DFT results

monoclinic ordered Sn₀.₂₅Ge₀.₆₂₅Si₀.₁₂₅ (space group No. 6), neutral Sn-site vacancy (next to 2 Ge and 2 Si), calculated in a cell of 32 atoms
functional: SOGGA
D(E) averaged from about 0.4 eV below to about 0.4 eV above EF: 0.246 states/eV per atom

NbMoSe4 (space group Pmma)
functional: HSE06+D3(BJ)
D(E) averaged from about 0.4 eV below to about 0.4 eV above EF: 0.352 states/eV per atom

orthorhombic K₂HfH₂F₄ (space group No. 38)
functional: DFT-LDA
ΔEf: -2.71 eV/atom

tetragonal FrTl₂Cl₃ (100) (space group No. 139), 4.7 Å slab
functional: N12-SX
remark: doubtful: it includes the strain energy of another functional's geometry
surface energy: 0.10 J m⁻²

hexagonal Nb₃S₄ (space group No. 176), La at the Nb position, 16.7% La doping
functional: GGA-PBEsol
D(E) averaged from about 0.4 eV below to about 0.4 eV above EF: 0.467 states/eV per atom

BaPdGa, film with its surfaces parallel to the (110) planes, approximately 10 Å thick, indexed in the ordered unit cell, with La on the outermost Ba sites
functional: r²SCAN
work function φ: 2.63 eV

orthorhombic BaGa₂Se₂Te₂ (space group No. 66), neutral Te-site vacancy, 42-atom supercell, elemental reference states
functional: GGA-PBEsol
defect formation energy: 2.05 eV

L21 TiCo₂Al, Sc at the Ti position, 1/8 substitution
functional: r2SCAN+rVV10
D(E) averaged from about 0.4 eV below to about 0.4 eV above EF: 0.362 states/eV per atom
spin polarization near the Fermi level: 82.25 %
total magnetization of the cell: 7 μ_B
maximum spin magnetic moment on a single atom: 0.763 μ_B

beta′-molybdic anhydride (space group No. 14), P at the Mo position (4-fold site), 1/8 substitution
functional: MVS
total magnetization of the cell: 1.002 μ_B
maximum spin magnetic moment on a single atom: 0.520 μ_B

tetragonal CaIrFeGe₂ (100) (space group No. 119), 8.1 Å slab
functional: PBEsol+DMFT
maximum long-time d-shell magnetic moment in the paramagnetic phase: 2.008 μ_B
maximum short-time (τ = 0) d-shell moment: 2.351 μ_B

hexagonal La2O3 (space group P-3m1)
functional: rSCAN
remark: doubtful: it includes the strain energy of another functional's geometry
ΔEf: -3.76 eV/atom
observed: formation enthalpy = -1794 kJ/mol (A-type)

hexagonal Hf₂Ta₂AlC₃ (space group No. 194)
functional: r²SCAN
D(E) averaged from about 0.4 eV below to about 0.4 eV above EF: 0.238 states/eV per atom

hexagonal CaAlAsO (112̄0) (space group No. 186), 9.7 Å slab
functional: sX-LDA
theoretical direct gap Eg,dir: 2.479 eV

tetragonal WRuCo₂ (space group No. 123)
functional: r²SCAN
unit-cell edge length a: 3.645 Å
lattice constant c: 3.692 Å

monoclinic TaTiCo₃Ru₃ (space group No. 6)
functional: SevenNet-0 (machine-learned potential)
average volume per atom: 13.3 Å³ per atom

rhombohedral Co₃CuS₈ (space group No. 148), Sn at the Co position, 1/6 substitution
functional: PBEsol+DMFT
maximum long-time d-shell magnetic moment in the paramagnetic phase: 0.948 μ_B
maximum short-time (τ = 0) d-shell moment: 1.569 μ_B